First-principles data

When a sheet of TiS2 is calculated with r²SCAN, the electron affinity (EA) is 6.0 eV.
We ran HSE06@PBE on the (0001) surface of hexagonal Na3Sb [P63/mmc] (4.8 Å film) and found that its electron affinity (EA) is 2.0 eV. In experiments on Na3Sb (hexagonal, P63/mmc), the electron affinity is 2.5 eV (n-type photocathode).
We ran HSE06@PBE on a sheet of 1T-HfSe2 [P-3m1] (4 layers) and found that its electron affinity (EA) is 4.8 eV.
We ran GGA-PBE on the (11-20) face of Ga3AsSb2 [#156] (slab thickness = 8.5 Å) and found that its electron affinity (EA) is 3.7 eV.
When the (010) face of Ga2BaAs2 [#14] (slab thickness = 20.2 Å) is calculated with GGA-PBE, the electron affinity (EA) is 3.5 eV.
When a two-dimensional crystal of ordered In0.75Ga0.25Se0.75S0.25 [#6] (layer count 2) is calculated with PBE+D3(BJ) (remark: doubtful), the electron affinity (EA) is 4.6 eV.
When a film with its surfaces parallel to the (110) planes of GaAs (with a thickness of about 8 Å) is calculated with r²SCAN, the electron affinity (EA) is 3.9 eV.
We ran rev-vdW-DF2 on a film with its surfaces parallel to the (001) planes of PdSr2O3 (thickness ≈ 13 Å, Ba substituted for the outermost Sr) and found that its electron affinity (EA) is 2.2 eV.
When the (100) face of GeSc2Se2Te2 [#44] (slab thickness = 8.6 Å) is calculated with GGA-PBE, the electron affinity (EA) is 4.1 eV.
We ran HSE on Nb substituting for Mo in a sheet of MoSe2 (14.3% Nb) and found that its electron affinity (EA) is 5.6 eV.
We ran r2SCANh on the (010) face of VTaO5 [#11] (slab thickness = 7.5 Å) and found that its electron affinity (EA) is 4.7 eV.
When a sheet of Ga2TeSe [R3m] (3 layers) is calculated with PBEsol+D3 (remark: doubtful), the electron affinity (EA) is 4.7 eV.
We ran rev-vdW-DF2 on a two-dimensional crystal of ordered Sn0.5Ge0.5Se [#11] (thickness 1 layer) and found that its electron affinity (EA) is 4.1 eV.
When a two-dimensional crystal of ordered MoTe1.5S0.5 [#8] (layer count 2) is calculated with r2SCAN+rVV10 (remark: doubtful), the electron affinity (EA) is 3.8 eV.
We ran r2SCAN+D3(BJ) on a two-dimensional crystal of Ga5InSe6 [#8] (thickness 1 layer) (remark: doubtful) and found that its electron affinity (EA) is 3.7 eV.
We ran LDA on a two-dimensional crystal of PtS2 [#164] (layer count 4) and found that its electron affinity (EA) is 5.1 eV.